DFT results

At the LDA level, cubic PbTiO3 [Pm-3m] (started as Pmmm) (remark: doubtful: it includes the strain energy of another functional's geometry) shows a structural energy difference relative to the P4mm form of 11.52 meV/atom.